We ran MACE-MPA-0 (machine-learned potential) on RuCoSi4 [R-3m] (remark: without LO-TO splitting) and found that its top optical phonon is 334 cm⁻¹.
When YGa2 [P6/mmm] (+1.5% uniaxial strain along [0001]) is calculated with DFT (LDA) (remark: without LO-TO splitting), the top optical phonon is 287 cm⁻¹.